Calculated properties

Calculations on ilmenite-type MgSnO₃ with r2SCAN yield a rigidity modulus of 85 GPa and a modulus of elasticity in tension of 216 GPa.
Calculations on NdPt₂AlSi (P4/nmm) with r2SCAN yield a ΔE_f of -1.21 eV per atom.
Calculations on Mn₂CoGe (Imm2) with r2SCAN yield a mass density of 7.65 g/cm^3, a formation energy ΔE_cp relative to the most competing phases of 92 meV/atom, an E_coh per atom of 3.90 eV per atom and a total DOS at the Fermi energy of 0.56 per eV per atom.
With HSE06, we obtain for CaSb₂Te₄ (R3̄m) a computed E_g (direct) of 0.87 eV.
Calculations on MgZr₂ (R3̄m) with r²SCAN+rVV10 yield a total magnetic moment per atom of 0.00 μB/atom.
With BEEF-vdW, on RPBE's structures, we obtain for the (111) facet of NbSi (Cmcm) an adsorption energy ΔE_H calculated with the BEEF-vdW functional of 0.11 eV, an adsorption energy ΔE_N calculated with the BEEF-vdW functional of -0.57 eV and a BEEF-vdW adsorption energy of H relative to that of N of 0.68 eV.
With r2SCAN, we obtain for La2FeC (Immm) a bulk modulus B_0 of 43 GPa.
Calculations on Sr₄CaO₅ (C2/m) with HSE06 yield a computed E_g (direct) of 5.00 eV and a computed band gap in the presence of spin-orbit coupling of 4.84 eV.
Calculations on Fe₈Co₂Ge (P1̄) with r2SCAN yield a mass density of 8.22 g/cm^3, a formation energy ΔE_cp relative to the most competing phases of 21 meV/atom, an E_coh per atom of 4.70 eV per atom and a total DOS at the Fermi energy of 0.50 per eV per atom.
Calculations on the (111) facet of Nb₄Ga₂C (F4̄3m) with r2SCAN yield a surface formation energy of 2.17 J/m².
With HSE06, we obtain for Rb₂TeO₃ (C2/m) a computed energy gap of 4.78 eV.
With r2SCAN, we obtain for Sc23Al40PO96 (C222) a mass density of 3.84 g/cm^3, a formation energy ΔE_cp relative to the most competing phases of 61 meV/atom and an E_coh per atom of 6.63 eV per atom.